Simulation summary

DFT-r2SCAN predicts that Br trapped at a vacancy of Si in Ni2Si [Pnma] (Br next to 10 Ni) (remark: not checked against measurements; the whole cell distorts with the interstitial, so it may depend much on the cell's size; the small cell strains the interstitial, raising its energy) has a binding energy of interstitial Br to the vacancy (positive if they attract, without zero-point energy) of 5.14 eV and a binding energy of interstitial Br to the vacancy (positive if they attract, with zero-point energy) of 5.14 eV.
DFT-r2SCAN gives Br trapped at a vacancy of Ru in tetragonal Al3 Ru2 [I4/mmm, no. 139] (Br coordinated by 4 Ru and 5 Al, one Al displaced from its lattice site onto the Ru sublattice) (remark: not checked against measurements; the small cell strains the interstitial, raising its energy) a binding energy of interstitial Br to the vacancy (positive if they attract, without zero-point energy) of 4.50 eV and a binding energy of interstitial Br to the vacancy (positive if they attract, with zero-point energy) of 4.50 eV.
RPBE on rescaled r2SCAN geometries predicts that Br trapped at a vacancy of Ti in orthorhombic titanium monosilicide (TiSi) [Pnma, no. 62] (Br coordinated by 4 Si and 4 Ti, host Si displaced from the lattice sites) (remark: not checked against measurements; the lowest interstitial has a host atom off its site, which may take a high barrier to reach; in the undisturbed crystal it would dissolve less, bind to vacancies more strongly and perhaps move faster; the small cell strains the interstitial, raising its energy) has a binding energy of interstitial Br to the vacancy (positive if they attract, without zero-point energy) of 4.37 eV and a binding energy of interstitial Br to the vacancy (positive if they attract, with zero-point energy from r2SCAN) of 4.37 eV.